Calculated properties

Crystal; Space group; System; Method; Surface energy [J/m2]
Nb5Ru6Pt(001) surface; Immm; 19.0 Å film; PET-OMAD-S (machine-learned potential); 2.6